the reaction cyclo[CCCH(O)CHCH]* → cyclo[CCCCH(O)CH]* + H* on Ru(10-15) by rev-vdW-DF2 (remark: this method missed its lab check) → E<sub>TS</sub> − E<sub>IS</sub>, with the adsorbed reactant as initial state 0.75 eV
Mo(OH)Cl<sub>4</sub>(ads) → MoOCl<sub>4</sub>(ads) + H(ads) on the Mo(321) surface by optB88-vdW//rev-vdW-DF2 (remark: the same calculation in rev-vdW-DF2 missed its lab check) → E<sub>TS</sub> − E<sub>IS</sub>, with the adsorbed reactant as initial state 0.86 eV